Simulation summary

NH adsorbed on amorphous SiO2 with 4.1 OH per nm², coverage 0.69 per nm², intact by RPBE-D3//r2SCAN+rVV10 (remark: the same calculation in r2SCAN+rVV10 missed its lab check; one small patch, and a learned potential made the glass; the surface is metastable, as it has a lower form; at best metastable, as a reacted form is lower in r2SCAN+rVV10) → energy of adsorption, negative when adsorption is favorable -0.33 eV